Simulation summary

oxygen vacancy near the a-SiO2/β-Ga2O3(010) interface, 5.8 Å into the amorphous SiO2 from interface 1, at a site bonded to 2 Si; r2SCAN (remark: one site in one model; includes a wider rearrangement of the stack; not converged with the cell's size; the same calculation in HSE06 missed its lab check); (+2/0) charge transition level above the VBM of β-Ga2O3: 1.62 eV
interstitial H near the interface of amorphous Al2O3 on β-Ga2O3(-201), 4.2 Å into the amorphous Al2O3 from interface 2, bonded to 1 O at charge +1, bonded to 2 Al at charge -1; TASK (remark: one site in one model; one charge is only metastable; the same calculation in HSE06 missed its lab check); (+1/0) charge transition level above the VBM of β-Ga2O3: 6.03 eV